Q: What does transition-state theory on optB88-vdW//r2SCAN+rVV10 (no better than guessing on published processes) give for the initial uptake of RuO4 after the inhibitor (dimethylamino)trimethylsilane (100 Pa; a layer with a one-molecule gap in each cell wherever it stays) on bare Ru(0001) versus amorphous SiO2 with 4.1 OH per nm² (precursor at 10 Pa) (remark: r2SCAN+rVV10 missed its lab check on sticking probabilities; first steps on ideal surfaces, not a film's selectivity; one patch of a glass that a learned potential made; the slab has a lower form; this approach missed its lab check on selectivity; uptake on Ru(0001) may be too high; uptake on SiO2 may be too high)?
A: The log10 of the uptake rate on Ru(0001) over that on SiO2 (150 °C) is 13.6 and the log10 of the uptake rate on Ru(0001) over that on SiO2 (250 °C) is 12.1.